underdense amorphous InGaZnO4 of density 5.53 g/cm³, O atom (bonded to 3 Ga; 2.97 Å from the defect) at an O vacancy holding one H (charge -1; as H on metal; the missing O was bonded to 1 In, 1 Ga and 1 Zn; nearest metals Zn at 1.8 Å, In at 2.4 Å, Ga at 2.8 Å, In at 2.9 Å and Zn at 3.0 Å); r2SCAN (remark: not checked against measurements; a learned potential made the glass; metals trap two of the electrons, and in HSE06 such forms are almost never as stable as charge +1; includes a lasting rearrangement of the glass; without the cell's charged background, about 0.2 eV higher per unit of positive charge; with the core hole its sign may differ); initial-state O 1s binding-energy shift (relative to its element's mean in the defect-free film): 0.28 eV; initial-state O 1s binding-energy shift (relative to the same atom without the defect): -0.12 eV